We ran DFT (r2SCAN) on NpIrAl4Si2 (P4/mmm) and found that its Np 6d contribution to N(E_F) in states per eV per Np atom is 0.27, its Np 5f contribution to N(E_F) in states per eV per Np atom is 0.63, its Ir 5d contribution to N(E_F) in states per eV per Ir atom is 0.068, its Al 3p contribution to N(E_F) in states per eV per Al atom is 0.17 and its Si 3p contribution to N(E_F) in states per eV per Si atom is 0.13.